Simulation summary

With HISS, we obtain for a Ca$_{5}$ZnO$_{6}$(010) slab (space group C2/m) (d$_{slab}$ = 10.0 Å) a calculated smallest direct gap of 3.684 eV.
With EV93, we obtain for an In$_{4}$AlAs$_{2}$Sb$_{3}$(100) slab (space group Imm2) (d$_{slab}$ = 6.6 Å) a calculated smallest direct gap of 0.738 eV.
Calculations on a Sr$_{2}$Sn(001) slab (space group Pnma) (d$_{slab}$ = 10.0 Å) with SOGGA yield a calculated smallest direct gap of 0.230 eV.
With r2SCAN meta-GGA, we obtain for a Tl$_{2}$HSBr(100) slab (space group P2$_{1}$/m) (d$_{slab}$ = 18.0 Å) a calculated smallest direct gap of 2.252 eV.
Calculations on RbSnCl3 (space group P21/m) with DFT (PBEsol) yield a calculated smallest direct gap of 2.844 eV.
With r2SCAN+D3(BJ)-ATM, we obtain for an Ag$_{2}$SiAs$_{2}$(110) slab (space group I$\bar{4}$2d) (d$_{slab}$ = 9.6 Å) a calculated smallest direct gap of 1.222 eV.
Calculations on an In$_{4}$GaP$_{4}$As(100) slab (space group Imm2) (d$_{slab}$ = 4.1 Å) with HSE06 hybrid DFT yield a calculated smallest direct gap of 1.960 eV.
With r2SCAN meta-GGA, we obtain for a ZrCuGaSe$_{3}$(010) slab (space group Cmcm) (d$_{slab}$ = 13.4 Å) a calculated smallest direct gap of 0.610 eV.
With DFT-LDA, we obtain for a ZnAlNO(100) slab (space group Pca2$_{1}$) (d$_{slab}$ = 13.7 Å) a calculated smallest direct gap of 1.762 eV.
With DFT (PBEsol), we obtain for a BaNCOI(001) slab (space group Pnma) (d$_{slab}$ = 17.7 Å) a calculated smallest direct gap of 4.077 eV.
Calculations on a KHSe$_{3}$(001) slab (space group P$\bar{1}$) (d$_{slab}$ = 12.6 Å) with DFT (PBEsol) yield a calculated smallest direct gap of 1.039 eV.
With HSE06+D3, we obtain for InGa$_{5}$Te$_{3}$Se$_{3}$ (space group Cm) a calculated smallest direct gap of 1.783 eV.
With r2SCAN+SOC, we obtain for Si4CGe3 (space group I-42m) a calculated smallest direct gap of 0.414 eV.
Calculations on a Ba$_{2}$TaN$_{3}$(001) slab (space group C2/c) (d$_{slab}$ = 6.6 Å) with HSE06 hybrid DFT yield a calculated smallest direct gap of 2.525 eV.
With HSE06 hybrid DFT, we obtain for a Li$_{2}$CaAg$_{2}$As$_{2}$(10$\bar{1}$1) slab (space group R$\bar{3}$m) (d$_{slab}$ = 11.2 Å) a calculated smallest direct gap of 0.666 eV.
Calculations on RuAsSe (space group P2$_{1}$) with DFT (PBEsol) yield a calculated smallest direct gap of 1.105 eV.